## Ni3La2Sb4 (P-4m2)
r²SCAN results
orbital-resolved DOS at EF for La 5d (eV⁻¹ per La atom): 0.46
orbital-resolved DOS at EF for La 4f (eV⁻¹ per La atom): 0.10
orbital-resolved DOS at EF for Ni 3d (eV⁻¹ per Ni atom): 0.48
orbital-resolved DOS at EF for Sb 5s (eV⁻¹ per Sb atom): 0.023
orbital-resolved DOS at EF for Sb 5p (eV⁻¹ per Sb atom): 0.26

## SrY2CrN4 (Cmcm)
r²SCAN results
plasma energy ħω_p: 1.17 eV
RMS Fermi velocity: 2.02 ×10⁵ m/s
ρ0 × λ: 77.9 ×10⁻¹⁶ Ω m²
minimum plasma energy ħω_p: 0.38 eV
largest principal value of ωp: 1.45 eV
resistivity × MFP along the best axis: 52.1 ×10⁻¹⁶ Ω m²